DFT results

- InGaZnO$_4$ quenched into the amorphous state at 270 K ps⁻¹, O atom (bonded to 1 In and 3 Zn; 3.21 Å from the defect) at an O vacancy holding one H (charge -1; as H on metal; the missing O was bonded to 2 In and 1 Ga; nearest metals Zn at 1.7 Å, In at 2.0 Å, In at 2.5 Å, Zn at 3.0 Å and Ga at 3.5 Å): r2SCAN meta-GGA (remark: not checked against measurements; a learned potential made the glass; it may ionize in a larger cell; metals trap two of the electrons, and in HSE06 such forms are almost never as stable as charge +1; without the cell's charged background, about 0.2 eV higher per unit of positive charge; with the core hole its sign may differ) initial-state chemical shift of the O 1s binding energy from its mean in the defect-free film -0.32 eV, initial-state ΔBE(O 1s) vs. the same atom without the defect -0.27 eV